DFT results

NaYGeO4 (Pnma) by r2SCAN → density-of-states mass of conduction electrons 0.46 m_e, effective density of states for electrons at T = 300 K 7.7e+18 cm⁻³, energy difference between the first and second conduction bands 1.12 eV, hole effective mass m_h* 3.4 m_e, hole DOS effective mass 6.7 m_e, effective density of states in the valence band at 300 K 4.4e+20 cm⁻³
orthorhombic Ca4Pd5As5 (Cmcm) by r2SCAN → mean Bader charge on calcium atoms 1.46 e, mean Bader charge on palladium atoms -0.52 e, mean Bader charge on arsenic atoms -0.64 e